{"formula": "Cs-Bi compound CsBi2", "sg": "Fd-3m, cubic", "xc": "PBEsol", "remark": "doubtful", "density of states within about 0.2 eV of the Fermi level [states/eV per atom]": 0.335}
{"formula": "fluorite-type CuAl2", "xc": "r²SCAN", "density of states within about 0.2 eV of the Fermi level [states/eV per atom]": 0.268, "mean Fermi velocity [10⁵ m/s]": 11.77, "Drude plasma energy (mean over directions) [eV]": 8.146, "resistivity times mean free path, ρλ (mean over directions) [10⁻¹⁶ Ω m²]": 9.230}
{"formula": "RuNiAl2", "sg": "Fm-3m", "xc": "r²SCAN", "density of states within about 0.2 eV of the Fermi level [states/eV per atom]": 0.389, "mean Fermi velocity [10⁵ m/s]": 4.408}
{"formula": "CsCl-type RhAl", "xc": "PBEsol", "density of states within about 0.2 eV of the Fermi level [states/eV per atom]": 0.269, "mean Fermi velocity [10⁵ m/s]": 5.708, "shear modulus (Hill average) [GPa]": 100.0, "Young's modulus (Hill average) [GPa]": 259.6, "elastic constant C11 [GPa]": 314.5, "elastic constant C12 [GPa]": 162.6}
{"formula": "TaAlN2", "sg": "P3m1", "xc": "PBE", "density of states within about 0.2 eV of the Fermi level [states/eV per atom]": 0.510, "mean Fermi velocity [10⁵ m/s]": 3.054}
{"formula": "W-Cu compound WCu", "sg": "P4/nmm, tetragonal", "xc": "PBE", "density of states within about 0.2 eV of the Fermi level [states/eV per atom]": 0.561, "mean Fermi velocity [10⁵ m/s]": 3.855}
{"formula": "beta-CoGa", "xc": "r²SCAN", "density of states within about 0.2 eV of the Fermi level [states/eV per atom]": 0.523, "mean Fermi velocity [10⁵ m/s]": 2.629, "Drude plasma energy (mean over directions) [eV]": 4.088, "resistivity times mean free path, ρλ (mean over directions) [10⁻¹⁶ Ω m²]": 15.68}
{"formula": "cadmium lead tin selenide (CdPbSnSe3)", "sg": "P3m1, trigonal", "case": "in the unit cell of MgPbSnSe3", "xc": "LDA", "density of states within about 0.2 eV of the Fermi level [states/eV per atom]": 0.024}
{"formula": "L11 PtCu", "case": "pressure: 1.5 GPa", "xc": "r²SCAN", "density of states within about 0.2 eV of the Fermi level [states/eV per atom]": 0.385, "mean Fermi velocity [10⁵ m/s]": 8.077}
{"formula": "HfC2", "sg": "P6/mmm", "case": "on the lattice of HfB2", "xc": "PW91", "density of states within about 0.2 eV of the Fermi level [states/eV per atom]": 0.307, "mean Fermi velocity [10⁵ m/s]": 7.946}
{"formula": "Ru-Cu-Ti compound RuCuTi2", "sg": "P4/mmm, tetragonal", "case": "in the unit cell of RuCuAl2", "xc": "WC", "density of states within about 0.2 eV of the Fermi level [states/eV per atom]": 0.881, "mean Fermi velocity [10⁵ m/s]": 2.803}
{"formula": "fcc NbH2", "case": "-1.2% axial strain in the [001] direction", "xc": "PBE", "density of states within about 0.2 eV of the Fermi level [states/eV per atom]": 0.324, "mean Fermi velocity [10⁵ m/s]": 5.510}
{"formula": "D022 TaAl3", "xc": "PBEsol", "density of states within about 0.2 eV of the Fermi level [states/eV per atom]": 0.155, "mean Fermi velocity [10⁵ m/s]": 3.452, "Drude plasma energy (mean over directions) [eV]": 1.974, "Drude plasma energy (in the basal plane) [eV]": 1.938, "Drude plasma energy (along c) [eV]": 2.045, "resistivity times mean free path, ρλ (mean over directions) [10⁻¹⁶ Ω m²]": 49.69}
{"formula": "C15 SrRh2", "xc": "PBEsol", "density of states within about 0.2 eV of the Fermi level [states/eV per atom]": 1.135, "shear modulus (Hill average) [GPa]": 44.85, "Young's modulus (Hill average) [GPa]": 120.2, "elastic constant C11 [GPa]": 175.5, "elastic constant C12 [GPa]": 99.94, "elastic constant C44 [GPa]": 50.30}
{"formula": "B2 CoAl", "sg": "Pm-3m, cubic", "xc": "PBEsol", "density of states within about 0.2 eV of the Fermi level [states/eV per atom]": 0.425, "mean Fermi velocity [10⁵ m/s]": 3.251, "Drude plasma energy (mean over directions) [eV]": 4.015, "resistivity times mean free path, ρλ (mean over directions) [10⁻¹⁶ Ω m²]": 17.15}
{"formula": "body-centered cubic Ag", "xc": "PBEsol", "density of states within about 0.2 eV of the Fermi level [states/eV per atom]": 0.279, "mean Fermi velocity [10⁵ m/s]": 13.75, "Drude plasma energy (mean over directions) [eV]": 9.268, "resistivity times mean free path, ρλ (mean over directions) [10⁻¹⁶ Ω m²]": 8.123, "energy relative to the fcc structure [meV/atom]": 35.47, "observed": "Ag (Fm-3m): plasma energy 9 eV"}
{"formula": "NaTl-type LiAl", "case": "-3% axial strain in the [111] direction", "xc": "PBE+D4", "density of states within about 0.2 eV of the Fermi level [states/eV per atom]": 0.169, "mean Fermi velocity [10⁵ m/s]": 5.660, "energy relative to the unstrained cell [meV/atom]": 5.667, "uniaxial stress, positive in tension [GPa]": -4.320}
{"formula": "γ-VH2", "sg": "Fm-3m", "xc": "LDA", "density of states within about 0.2 eV of the Fermi level [states/eV per atom]": 0.451, "mean Fermi velocity [10⁵ m/s]": 3.559}
{"formula": "titanium zirconium carbide (Ti2ZrC3)", "sg": "I4/mmm, tetragonal", "case": "in the unit cell of Ti2VC3", "xc": "PBE", "density of states within about 0.2 eV of the Fermi level [states/eV per atom]": 0.125}
{"formula": "Ag-Cu-Al compound AgCuAl2", "sg": "Fm-3m, cubic", "xc": "r²SCAN", "density of states within about 0.2 eV of the Fermi level [states/eV per atom]": 0.357, "mean Fermi velocity [10⁵ m/s]": 8.804, "Drude plasma energy (mean over directions) [eV]": 7.312, "resistivity times mean free path, ρλ (mean over directions) [10⁻¹⁶ Ω m²]": 9.442}
{"formula": "alpha-Ca", "case": "pressure: 6 GPa", "xc": "LDA", "remark": "doubtful: the average over energy may be far from the value at the Fermi level itself, and can even change the other way", "density of states within about 0.2 eV of the Fermi level [states/eV per atom]": 0.835}
{"formula": "scandium arsenide (ScAs)", "sg": "Fm-3m, cubic", "case": "in the unit cell of ScS", "xc": "PBE", "density of states within about 0.2 eV of the Fermi level [states/eV per atom]": 0.134, "shear modulus (Hill average) [GPa]": 71.85, "Young's modulus (Hill average) [GPa]": 185.9, "elastic constant C11 [GPa]": 355.1, "elastic constant C12 [GPa]": 48.12, "elastic constant C44 [GPa]": 40.84}
{"formula": "rock-salt LaS", "case": "pressure: 1.5 GPa", "xc": "r²SCAN", "density of states within about 0.2 eV of the Fermi level [states/eV per atom]": 0.538, "mean Fermi velocity [10⁵ m/s]": 7.408, "Drude plasma energy (mean over directions) [eV]": 5.915, "resistivity times mean free path, ρλ (mean over directions) [10⁻¹⁶ Ω m²]": 11.14}
{"formula": "L12 Zr3Al", "case": "pressure: 8 GPa", "xc": "PBE+SOC", "density of states within about 0.2 eV of the Fermi level [states/eV per atom]": 0.668, "mean Fermi velocity [10⁵ m/s]": 3.730}